At the LAK on r²SCAN geometries level, an O atom (bonded to 2 In and 2 Zn; to 2 In and 1 Zn without the defect; 2.51 Å from the defect) at interstitial H (charge -1; as H on metal; nearest metals Zn at 1.7 Å, In at 2.0 Å, Zn at 2.1 Å, Ga at 2.7 Å and Ga at 3.4 Å) in amorphous phase of InGaZnO4 (270 K/ps quench) (remark: such values missed their lab check; a learned potential made the glass; usually not the lowest form at this charge) shows a nuclear quadrupole coupling constant C_Q of ¹⁷O of 2.22 MHz.